DFT results

With transition-state theory on r2SCAN+rVV10 (no better than guessing on published processes), we obtain for the initial uptake of triethylaluminium after the inhibitor aniline (100 Pa; a full layer wherever it stays) on clean W(110) vs. a-Si₃N₄ bearing 4.3 NH₂/nm² and 4.3 NH/nm² (partial pressure of the precursor: 10 Pa) (remark: this method missed its lab check on sticking probabilities; first steps on ideal surfaces, not a film's selectivity; one patch of a glass that a learned potential made; the slab has a lower form; this approach missed its lab check on selectivity; uptake on W(110) may be too high) a log10 of the uptake selectivity for W(110) over Si₃N₄ (ratio of rates) at 150 °C of 0.0, a log10 of the uptake selectivity for W(110) over Si₃N₄ (ratio of rates) at 250 °C of 0.1 and a log10 of the uptake selectivity for W(110) over Si₃N₄ (ratio of rates) at 350 °C of 0.6.